radium oxide (P6$_3$/mmc) was studied in HSE, where its computed lowest direct bandgap equals 3.444 eV and its median optical transition energy equals 8.851 eV. Within vdW-DF2, Nb$_4$Ir$_4$Ga$_2$BiSb (I$\bar{4}$) (+2.25% shear strain between [110] and [001]) is found to have a computed lowest direct bandgap of 0.273 eV. Within HSE, Ti2MoTe6 (P-6m2) is found to have a computed lowest direct bandgap of 1.034 eV. Within HLE16, BeMg$_3$S$_2$Se$_2$ (R3m) is found to have a computed lowest direct bandgap of 3.896 eV. HfSeS (P$\bar{3}$m1) was studied in B3PW91, where its computed lowest direct bandgap equals 2.173 eV. Ge$_2$Bi$_2$S$_2$Te$_3$ (R3m) was studied in rev-vdW-DF2, where its computed lowest direct bandgap equals 0.659 eV. the lead scandium bismuth oxide Pb$_2$ScBiO$_6$ (R$\bar{3}$) was studied in HSEsol, where its computed lowest direct bandgap equals 2.768 eV. Within DSH, C$_8$H$_4$As$_2$ (P2$_1$/c) is found to have a computed lowest direct bandgap of 3.091 eV.